RbAgCdTe₂ in I4̄m2, #119 by r2SCAN+rVV10 shifted to the HSE06 gap => computed absorption threshold measured from the band-gap energy 0.16 eV, direct absorption onset at α = 10 μm⁻¹ 3.18 eV, absorption coefficient at 589 nm from direct transitions 3.0 per μm, ideal solar cell efficiency for a 0.5 μm thick absorber with direct absorption only 22.8 %
LaIr₂SnSb in P4/nmm, #129 by r2SCAN => unscreened free-electron (Drude) plasma energy 3.62 eV, smallest principal value of unscreened ħω_p 2.65 eV, lowest plasmon frequency 15.69 eV, percentage of solar radiation absorbed by an opaque slab 49 %, visible light transmittance of a 10 nm film 33 %, hyperbolic bandwidth 0.00 eV
ScHfRh in P4/nmm, #129 by r2SCAN => abs. cross section per particle volume (small sphere in water, 400–700 nm) 16 μm²/μm³, abs. cross section per particle volume (small sphere in water, 700–1350 nm) 5.9 μm²/μm³
Ba2Ag in Pnma by r2SCAN+rVV10 => avg. Bader charge (Ba) 0.58 e, avg. Bader charge (Ag) -1.16 e